Calculated properties

* Y₂AgZn₂ (space group C2/m): r2SCAN interband ε2 (3 eV) 6.7, interband ε2 (5 eV) 5.1
* SrCeScO₄ (space group Cmc2₁): r2SCAN+U mean Bader charge (Sr) 1.58 e, mean Bader charge (Ce) 2.08 e, mean Bader charge (Sc) 2.04 e, mean Bader charge (O) -1.42 e
* Y₃ZrSb₄ (space group Cmmm): r2SCAN+rVV10 interband ε2 (3 eV) 12, interband ε2 (5 eV) 10
* ScRh₂Sb₂ (space group Pmmn): r2SCAN electrons per atom (filled shells, Sb 5p) 3.3, band centre from the Fermi level (filled shells, Sb 5p) -3.95 eV
* Cd2ScSbO6 (space group R3): r2SCAN shifted to the HSE06 gap refractive index at 589 nm (across c) 2.07, refractive index at 589 nm (along c) 2.02
* Ba₂PuAmO₆ (space group Immm): r2SCAN+U magnetic moment 0.90 μB per atom
* La₄Mg₃Ni₂ (space group P2/m): r2SCAN states at the Fermi level per eV per atom of its element (La 5d) 1.36, states at the Fermi level per eV per atom of its element (La 4f) 0.12, states at the Fermi level per eV per atom of its element (Ni 3d) 0.32
* ZrCu2Zn3 (space group P6/mmm): r2SCAN width of hyperbolic range 0.00 eV, mean interband ε2 from 800 to 2500 nm 44
* GdIr₃B₂ (space group P6/mmm): r2SCAN states at the Fermi level 0.14 per eV per atom
* Na₂Ca₃US₆ (space group C2/m): r2SCAN shifted to the HSE06 gap onset of direct absorption at 1 per μm 3.01 eV, calculated onset above band gap 0.22 eV, onset of direct absorption at 10 per μm 4.43 eV, direct absorption at 589 nm 0.00 per μm, efficiency of an ideal solar cell 0.5 μm thick by direct absorption 2.7 %
* Au₅GaSb (space group P4/mmm): r2SCAN reflectance (450 nm) 65 %, reflectance (550 nm) 73 %, reflectance (633 nm) 76 %, reflectance (650 nm) 77 %
* Sr₃InTi₂O₉ (space group P-3m1): r2SCAN electrons per atom (filled shells, In 5s) 0.5, band centre from the Fermi level (filled shells, In 5s) -5.33 eV, electrons per atom (filled shells, In 5p) 0.7, band centre from the Fermi level (filled shells, In 5p) -3.36 eV, electrons per atom (filled shells, Ti 3d) 2.0, band centre from the Fermi level (filled shells, Ti 3d) -3.02 eV